Calculated properties

gas-phase reaction NO → N + O by rev-vdW-DF2//PBE0-D3(BJ) (remark: not checked against measurements) -> reaction enthalpy at 298 K 694.2 kJ/mol
gas-phase reaction RhCl(PF3)2 + NH3 → Rh(NH2)(PF3)2 + HCl by ωB97M(2)//PBE0-D3(BJ) (remark: not checked against measurements) -> reaction enthalpy at 298 K 81.6 kJ/mol
gas-phase reaction Al(CH3CH(CH3)O)(N(CH3)2)2 → AlH(CH3CH(CH3)O)(N(CH3)2) + CH3NCH2 by rev-vdW-DF2//PBE0-D3(BJ) (remark: not checked against measurements) -> reaction enthalpy at 298 K 149.6 kJ/mol
the gas-phase reaction NH3 + Si(OCH3)(OSiH3)3 → CH3OH + Si(NH2)(OSiH3)3, second reactant: a molecular model of a methoxy group; surface modeled: silica by ωB97M-V//ωB97X-D3(BJ) (remark: not checked against measurements) -> enthalpy of reaction at 298 K 48.2 kJ/mol, molar Gibbs energy change on reaction at 100 °C and a pressure of 1 bar 42.6 kJ/mol, molar Gibbs energy change on reaction at 200 °C and a pressure of 1 bar 40.1 kJ/mol, molar Gibbs energy change on reaction at 300 °C and a pressure of 1 bar 37.4 kJ/mol, molar Gibbs energy change on reaction at 400 °C and a pressure of 1 bar 34.6 kJ/mol
gas-phase reaction Cr(acac)3 + NH3 → Cr(NH2)(acac)2 + Hacac, acac: acetylacetonato by ωB97M-V//PBE0-D3(BJ) (remark: not checked against measurements) -> reaction enthalpy at 298 K 160.1 kJ/mol, Gibbs free energy of reaction at 298 K and 1 bar 141 kJ/mol, Gibbs free energy of reaction at 500 K and 1 bar 126 kJ/mol, Gibbs free energy of reaction at 700 K and 1 bar 110 kJ/mol
gas-phase reaction Zr(OMe)3(OiPr) → Zr(OH)(OMe)3 + propene by PBE0-D3(BJ) (remark: not checked against measurements) -> reaction enthalpy at 298 K 78.2 kJ/mol, entropy of reaction at 298 K and 1 bar 191 J/(mol K)
gas-phase reaction Ga(nBu)Cl2 → GaHCl2 + C4H8, C4H8: 1-butene by r²SCAN-D4//PBE0-D3(BJ) (remark: not checked against measurements) -> reaction enthalpy at 298 K 124.4 kJ/mol
gas-phase ligand exchange Ru(C2H5)Cp(CO)2 + AlH3 → RuHCp(CO)2 + AlH2(C2H5) by r²SCAN-D4//ωB97X-D3(BJ) (remark: not checked against measurements) -> enthalpy of reaction at 298 K -58.3 kJ/mol